## a-InGaZnO (In:Ga:Zn = 3:2:1), O atom (bonded to 2 In and 1 Ga; 3.61 Å from the defect) at interstitial H (charge -1; as H on metal; nearest metals In at 1.8 Å, Ga at 1.9 Å, Ga at 2.3 Å, In at 2.6 Å and Ga at 3.7 Å)
LAK on r2SCAN geometries results
remark: such values missed their lab check; a learned potential made the glass; usually not the lowest form at this charge; includes a lasting rearrangement of the glass; the sign means little, as η is near 1
¹⁷O quadrupolar coupling constant C_Q: -4.47 MHz

## amorphous In-Ga oxide (In:Ga = 2:1), O atom (bonded to 2 In and 1 Ga; 2.57 Å from the defect) at interstitial H (charge -1; as H on metal; nearest metals In at 1.9 Å, In at 1.9 Å, Ga at 2.6 Å, In at 3.2 Å and Ga at 3.3 Å)
HSE06 on r2SCAN geometries results
remark: such values missed their lab check; a learned potential made the glass; usually not the lowest form at this charge; includes a lasting rearrangement of the glass
¹⁷O quadrupolar coupling constant C_Q: 5.45 MHz

## amorphous In-Ga-Zn oxide (In:Ga:Zn = 2:3:1), O atom (bonded to 1 In and 2 Ga; 2.71 Å from the defect) at interstitial H (charge +1; as a hydroxyl; nearest metals Ga at 2.5 Å, In at 2.6 Å, Ga at 2.7 Å, In at 2.9 Å and Ga at 2.9 Å)
HSE06 on r2SCAN geometries results
remark: such values missed their lab check; a learned potential made the glass
¹⁷O quadrupolar coupling constant C_Q: 5.45 MHz

## a-In-Zn-O (cation ratio In:Zn = 2:1), O atom (bonded to 2 In and 2 Zn at 1.92 to 2.50 Å), defect-free, melt-quenched sample 5
LAK on r2SCAN geometries results
remark: such values missed their lab check; a learned potential made the glass
¹⁷O quadrupolar coupling constant C_Q: -2.26 MHz

## a-In-Ga-O (cation ratio In:Ga = 1:5), O atom (bonded to 1 In and 2 Ga; 3.81 Å from the defect) at an O vacancy holding one H (charge +1; as H on metal; the missing O was bonded to 3 Ga; nearest metals Ga at 1.8 Å, Ga at 1.9 Å, Ga at 2.2 Å, Ga at 3.6 Å and Ga at 3.8 Å)
LAK on r2SCAN geometries results
remark: such values missed their lab check; a learned potential made the glass
¹⁷O quadrupolar coupling constant C_Q: 4.49 MHz

## a-In-Ga-O (cation ratio In:Ga = 3:1), O atom (bonded to 2 In and 1 Ga at 1.86 to 2.20 Å), defect-free, melt-quenched sample 7
LAK on r2SCAN geometries results
remark: such values missed their lab check; a learned potential made the glass
¹⁷O quadrupolar coupling constant C_Q: 5.04 MHz

## a-In-Ga-O (cation ratio In:Ga = 1:2), O atom (bonded to 1 In and 2 Ga; 2.50 Å from the defect) at interstitial H (charge -1; as H on metal; nearest metals Ga at 1.6 Å, Ga at 2.2 Å, Ga at 2.6 Å, In at 2.8 Å and Ga at 3.1 Å)
r2SCAN results
remark: such values missed their lab check; a learned potential made the glass; usually not the lowest form at this charge
¹⁷O quadrupolar coupling constant C_Q: 6.33 MHz
ηQ: 0.24

## a-In-Zn-O (cation ratio In:Zn = 1:5), O atom (bonded to 2 In and 2 Zn; 3.26 Å from the defect) at an O vacancy holding one H (charge -1; as H on metal; the missing O was bonded to 1 In and 3 Zn; nearest metals Zn at 1.7 Å, Zn at 1.9 Å, In at 2.1 Å, Zn at 2.6 Å and Zn at 2.9 Å)
HSE06 on r2SCAN geometries results
remark: such values missed their lab check; a learned potential made the glass; it may ionize in a larger cell; metals trap two of the electrons, and in HSE06 such forms are almost never as stable as charge +1
¹⁷O quadrupolar coupling constant C_Q: 2.98 MHz

## amorphous Ga-Zn oxide (Ga:Zn = 5:1), O atom (bonded to 3 Ga; 3.18 Å from the defect) at interstitial H (charge -1; as a hydroxyl; nearest metals Ga at 2.3 Å, Ga at 2.4 Å, Ga at 2.6 Å, Zn at 2.7 Å and Ga at 3.1 Å)
LAK on r2SCAN geometries results
remark: such values missed their lab check; a learned potential made the glass; metals trap two of the electrons
¹⁷O quadrupolar coupling constant C_Q: 5.21 MHz

## amorphous In-Zn oxide (In:Zn = 1:1), O atom (bonded to 4 In; 3.55 Å from the defect) at an O vacancy (charge 0; the missing O was bonded to 2 In and 2 Zn; nearest metals In at 1.7 Å, In at 2.0 Å, Zn at 2.1 Å, Zn at 2.5 Å and In at 3.6 Å)
LAK on r2SCAN geometries results
remark: such values missed their lab check; a learned potential made the glass
¹⁷O quadrupolar coupling constant C_Q: -2.84 MHz

## amorphous In-Ga-Zn oxide (In:Ga:Zn = 2:1:3), O atom (bonded to 2 In and 2 Zn at 1.99 to 2.23 Å), defect-free, quenched sample 5
LAK on r2SCAN geometries results
remark: such values missed their lab check; a learned potential made the glass
¹⁷O quadrupolar coupling constant C_Q: 2.39 MHz

## a-Ga-Zn-O (cation ratio Ga:Zn = 1:2), O atom (bonded to 1 Ga and 3 Zn; 3.41 Å from the defect) at an O vacancy holding two H (charge 0; as two H on metals; the missing O was bonded to 2 Ga and 1 Zn; nearest metals Zn at 1.7 Å, Ga at 2.3 Å, Ga at 2.3 Å, Zn at 3.4 Å and Ga at 3.4 Å)
LAK on r2SCAN geometries results
remark: such values missed their lab check; a learned potential made the glass
¹⁷O quadrupolar coupling constant C_Q: 1.91 MHz